Computed values

With r2SCAN meta-GGA, we obtain for tetragonal Al1 Ir1 O4 (space group I41md, #109) ([110] axis strained uniaxially by +1%) a lattice constant a of 6.282 Å, a lattice constant c of 5.972 Å, a density of 7.983 g/cm³, a mean distance to the nearest neighbour of 1.891 Å, a shortest distance from Ir to its first shell of neighbours of 1.922 Å and a longest distance from Ir to its first shell of neighbours of 1.980 Å.

Calculations on rhombohedral Au1 Fe1 Ni2 (space group R-3m, #166) (biaxial ε∥ = +1.5%, (0001) plane) with GGA-PBEsol yield a magnetic moment of 1.00 μB/atom.

Calculations on hexagonal niobium(IV) selenide (NbSe2) (space group P63/mmc, #194) with r2SCAN+D3(BJ) yield a density of states within about 0.4 eV of the Fermi level of 0.600 states/eV per atom.

Calculations on cubic As4 Si3 (space group P-43m, #215) ([111] axis strained uniaxially by -3%) with GGA-PBEsol (remark: doubtful: the gap is so narrow that the bands may be crossed or inverted) yield a calculated smallest direct gap of 0.285 eV.

Calculations on tetragonal Ag3 Al3 Co2 (space group P4/mmm, #123) (external pressure of 7.5 GPa) with GGA-PBEsol yield a magnetic moment of 0.09 μB/atom.

With HSE06 hybrid DFT, we obtain for tetragonal Cl1 Ni1 O3 Sr2 (space group P4/nmm, #129) a density of states within about 0.4 eV of the Fermi level of 0.130 states/eV per atom, a spin polarisation near the Fermi level of 63.94 % and a largest spin moment on one atom of 1.020 μB.

With SOGGA, we obtain for Ca2Ni6Cu3Ag (space group Imm2) a density of states within about 0.4 eV of the Fermi level of 0.996 states/eV per atom.

With LDA+U, we obtain for cubic Cd1 F6 V1 (space group Fm-3m, #225) (collinear AFM, moments changing sign from one (001) plane to the next) a largest spin moment on one atom of 0.952 μB.

With HSE06+D3(BJ), we obtain for monoclinic C14H8O2 (space group P21/c, #14) a calculated smallest direct gap of 3.729 eV and a hole mass (harmonic mean over directions) of 3.785 m_e.

Calculations on trigonal In2 N1 Ti6 (space group P-3m1, #164) with r2SCAN meta-GGA yield a density of states within about 0.2 eV of the Fermi level of 1.079 states/eV per atom.

Calculations on cubic Al2 Ru1 (space group Fm-3m, #225) with GGA-PBEsol yield a density of states within about 0.2 eV of the Fermi level of 0.412 states/eV per atom, a mean Fermi velocity of 7.607 10⁵ m/s, a shear modulus (Hill average) of 42.23 GPa, a Young's modulus (Hill average) of 114.7 GPa, an elastic constant C11 of 191.9 GPa and an elastic constant C12 of 106.2 GPa.

With PBEsol+SOC, we obtain for FeSiAl (space group I4mm) a magnetic moment of 0.30 μB/atom.

Calculations on monoclinic Ba3 In2 P4 (space group C2/c, #15) with B1WC yield a calculated smallest direct gap of 1.885 eV.

Calculations on rhombohedral Ni1 O3 Pt1 (space group R-3, #148) with sX-LDA yield a calculated smallest direct gap of 3.819 eV and a largest spin moment on one atom of 1.819 μB.

With DD-RSH-CAM, we obtain for Ag2AsOF5 (space group Imm2) (-1% biaxial strain in the (001) plane) a calculated band gap of 6.46 eV.

With HSE06+D3, we obtain for rhombohedral platinum(IV) sulfide (PtS2) (space group R-3m, #166) (external pressure of 4 GPa) a change in volume of -8.613 %.